First-principles data

r2SCAN meta-GGA predicts that Li1 Si1 Zr1 [P4/nmm, no. 129] has a heat of formation of -0.59 eV per atom.
r2SCAN meta-GGA predicts that NiCuGa [P4mm] has a heat of formation of -0.19 eV per atom.
DFT (PBE) predicts that Nb1 V2 [Fd-3m, no. 227] has a heat of formation of -0.04 eV per atom.
DFT (PBEsol) gives Cu2 Zn1 Zr2 [P4/mbm, no. 127] a heat of formation of -0.18 eV per atom.